DFT results

Task: estimate the r2SCAN meta-GGA result for an O atom (bonded to 3 In and 1 Zn; 2.61 Å from the defect) at an O vacancy holding one H (charge +1; as H on metal; the missing O was bonded to 1 In, 2 Ga and 1 Zn; nearest metals Ga at 1.9 Å, Ga at 2.2 Å, In at 2.3 Å, Zn at 2.5 Å and Ga at 3.0 Å) in amorphous InGaZnO4 of low density (4.75 g/cm³) (remark: not checked against measurements; a learned potential made the glass; without the cell's charged background, about 0.2 eV higher per unit of positive charge; with the core hole its sign may differ).
Answer: initial-state contribution to the O 1s binding energy shift from the average over O atoms in the defect-free film 0.41 eV and O 1s binding energy shift without final-state effects, relative to the same atom in the absence of the defect 0.32 eV